Calculated properties

[HSE06] cubic diamond (carbon), In_C defect, charge q = +1, electron spin 1, symmetry ≈ C_3v (remark: such values missed their lab check; not corrected for spin contamination): zero-field splitting D (spin-spin part only) = 1752 MHz, size of the zero-field splitting E (spin-spin part only) = 0.00 MHz
[r2SCAN on HSE06 geometries] hexagonal La2O3 (P-3m1), N on O's site next to N on O's site, charge +2, spin 1, on the O site with 6 La at a mean 2.73 Å and the O site with 4 La at a mean 2.39 Å, about Cs symmetry (remark: such values missed their lab check; not corrected for spin contamination; values under 150 MHz may be the supercell's): zero-field splitting D (spin-spin part only) = 19221 MHz, size of the zero-field splitting E (spin-spin part only) = 75 MHz